Computed values

Calculations on monoclinic Ge2HfO8Sn [Cm, monoclinic] with PBEsol (remark: without LO-TO splitting) yield a highest zone-center phonon frequency of 790 cm⁻¹.